Computed values

Compound  Symmetry  System  Functional  Remark  Substitution energy E_sub [eV]
ordered Cd0.5Zn0.5O  P-4m2  Al(Zn), 1 in 8  PBEsol+D3(BJ)  doubtful: it includes the strain energy of another functional's geometry  -3.72
δ-titanium nitride  -  Ni(Ti), 1 in 16  r2SCAN meta-GGA  -  4.36
S4SnW  P-3m1  Se(S) (site 3 of 4), 1 in 24  HSE06+D3(BJ)  doubtful: it includes the strain energy of another functional's geometry  0.33
YHfGe  P4/nmm  Sc substituting for Hf, 1 in 8  r2SCAN meta-GGA  -  -0.15
L12 Cu3Pt  -  As(Cu), 1 in 24  PET-OMAD-S (machine-learned potential)  -  -0.12
WCr4Al  F-43m  Sb substituting for Cr, 1 in 16  MACE-MPA-0 (machine-learned potential)  -  1.70
Cl3N3Ti  P-1  S(Cl) (site 2 of 3), 1 in 12  rVV10  -  2.49
NaO4Pt3  Pm-3n  Mn(Pt), 1 in 12  r2SCAN meta-GGA  -  -3.03
Al3As3In4P4  Cm  S(As) (site 2 of 3), 1 in 9  HSE06 hybrid DFT  doubtful: it includes the strain energy of another functional's geometry  0.41
ZrAu2Al  Fm-3m  Hf substituting for Zr, 1 in 8  r2SCAN meta-GGA  -  0.20
zircon-type scandium vanadate  -  Ge(O), 1 in 24  DFT (PBEsol)  -  7.08
TaNbMoP3  P3m1  W substituting for Ta, 1 in 4  PET-MAD-S 1.6 (machine-learned potential)  -  1.16